D019 WIr3 (space group P63/mmc), Pt substituting for Ir, 1 in 18
functional: BEEF-vdW
remark: doubtful: it includes the strain energy of another functional's geometry
energy of substitution: 0.45 eV

Ti2Mo (space group I4/mmm), Hf substituting for Ti, 1 in 18
functional: PBEsol
energy of substitution: 0.15 eV

γ-manganese tetraphosphide, point defect Fe(Mn) (site 2 of 2), 1 of 8 replaced
functional: PET-OMat-S (machine-learned potential)
energy of substitution: 0.17 eV

Sb2Se2Te (space group R3m), P substituting for Sb (next to 3 Se and 3 Te), 1 in 14
functional: SCAN
remark: doubtful: it includes the strain energy of another functional's geometry
energy of substitution: 0.77 eV

SrB4O7 (space group Pmn21), Ge substituting for B (site 2 of 2), 1 in 16
functional: HSE06
energy of substitution: 6.07 eV

Y2RuNi3Si4 (space group P-4m2), Mn substituting for Ni (4-fold site), 1 in 12
functional: BEEF-vdW
remark: doubtful: it includes the strain energy of another functional's geometry
energy of substitution: 0.65 eV

Mo2WTaSe8 (space group Imm2, No. 44), point defect In(Mo), 1 of 4 replaced
functional: HSE06+D3(BJ)
remark: doubtful: it includes the strain energy of another functional's geometry
energy of substitution: 4.89 eV

Cu3Sn (space group P63/mmc), Ca substituting for Sn, 1 in 6
functional: PBEsol
remark: doubtful
energy of substitution: 0.40 eV

Ge13Si (space group R3, No. 146), point defect Sn(Ge) (site 5 of 5), 1 of 52 replaced
functional: r2SCAN+D3(BJ)-ATM
energy of substitution: 0.31 eV

RuPtNi2Al4 (space group P4/mmm), Au substituting for Ni (site 1 of 2), 1 in 8
functional: LDA
remark: doubtful: it includes the strain energy of another functional's geometry
energy of substitution: 1.15 eV

tellurium(IV) iodide (TeI4) (space group P-1, No. 2), point defect Cl(I) (1-fold site), 1 of 24 replaced
functional: rVV10
energy of substitution: -0.24 eV

BaIn2O4 (space group P21/m), Ga substituting for In (site 1 of 2), 1 in 8
functional: WC
remark: doubtful: it includes the strain energy of another functional's geometry
energy of substitution: -0.25 eV

SnSr2BaN (space group P2/m, No. 10), point defect Y(Ba), 1 of 6 replaced
functional: PBEsol
energy of substitution: -1.67 eV

B20 RuGe (space group P213), Os substituting for Ru, 1 in 16
functional: SOGGA
remark: doubtful: it includes the strain energy of another functional's geometry
energy of substitution: 0.74 eV

tetradymite-type Sb2SeTe2 (space group R-3m), Cl substituting for Te, 1 in 14
functional: HSE06+D3(BJ)
remark: doubtful: it includes the strain energy of another functional's geometry
energy of substitution: -0.09 eV

CdHgZnS3 (space group P1), Ga substituting for Zn, 1 in 4
functional: rev-vdW-DF2
energy of substitution: 0.70 eV

Sc3MgN (space group P1, No. 1), point defect As(N) (site 2 of 2), 1 of 6 replaced
functional: PBEsol
energy of substitution: 2.94 eV

silver antimony ditelluride (AgSbTe2) (space group I41/amd, No. 141), point defect Pb(Sb), 1 of 8 replaced
functional: PET-OMat-S (machine-learned potential)
remark: doubtful
energy of substitution: -0.50 eV

EuGe2-type barium silicide, point defect W(Ba), 1 of 9 replaced
functional: r2SCAN+SOC
energy of substitution: 4.50 eV

Al12W (space group Im-3, No. 204), point defect Rh(W), 1 of 4 replaced
functional: r2SCAN
remark: doubtful
energy of substitution: -1.83 eV

Mg5Sc6Al (space group Cmmm), Sn substituting for Mg (next to 6 Mg and 8 Sc), 1 in 15
functional: HSE06
energy of substitution: -1.75 eV

PdSe2 (space group Pa-3), Be substituting for Pd, 1 in 16
functional: HSE06
remark: doubtful: it includes the strain energy of another functional's geometry
energy of substitution: 0.26 eV

InTa5 (space group C2/m, No. 12), point defect Zr(Ta) (site 1 of 3), 1 of 20 replaced
functional: PBEsol
energy of substitution: -0.22 eV

carborundum (SiC) (space group P3m1, No. 156), point defect Ir(Si) (site 5 of 5), 1 of 20 replaced
functional: PET-OMat-S+D3(BJ) (machine-learned potential)
energy of substitution: 4.46 eV

stannite-type CdCu2GeTe4, point defect Sn(Te), 1 of 16 replaced
functional: N12
remark: doubtful: it includes the strain energy of another functional's geometry
energy of substitution: 1.26 eV

hexagonal gallium sesquisulfide, point defect Co(Ga) (site 1 of 2), 1 of 12 replaced
functional: MACE-MPA-0 (machine-learned potential)
energy of substitution: 2.02 eV

Si (space group P21/m), P substituting for Si (site 6 of 9), 1 in 36
functional: r2SCAN
remark: doubtful
energy of substitution: 0.28 eV

Cs4O5At (space group I4, No. 79), point defect F(O) (site 2 of 2), 1 of 15 replaced
functional: r2SCAN+D3(BJ)-ATM
energy of substitution: -3.49 eV

ordered GaTe0.5S0.5, point defect Cd(Ga) (next to 1 Ga and 3 Te) in a sheet, 1 of 18 replaced
functional: WC
remark: doubtful: it includes the strain energy of another functional's geometry
energy of substitution: 0.79 eV

yttrium monoaluminate (YAlO3) (space group Pnma, No. 62), point defect Ta(Y), 1 of 8 replaced
functional: r2SCAN
energy of substitution: 6.72 eV

Mo5W7 (space group Cmmm, No. 65), point defect Re(W) (site 2 of 3), 1 of 14 replaced
functional: r2SCAN+D3(BJ)
energy of substitution: 0.06 eV

PtRh2Mg (space group P4/mmm, No. 123), point defect Pb(Mg), 1 of 8 replaced
functional: mBEEF
remark: doubtful: it includes the strain energy of another functional's geometry
energy of substitution: 1.98 eV